PBEsol gives orthorhombic Cr2HfZrTa2C6 in Pmn21 (2 + 2 superlattice) (remark: not the ground state) an average distance between Hf and its 6 nearest neighbours of 2.237 Å.